Simulation summary

r2SCAN+D3(BJ)-ATM+SOC gives the Mo-Ru compound Mo2Ru5 (R-3m) (remark: doubtful: it includes the strain energy of another functional's geometry) a formation energy per atom of 0.16 eV/atom.
r2SCAN predicts that the cesium rubidium nickel chloride CsRbNiCl5 (Imm2) has a formation energy per atom of -1.54 eV/atom.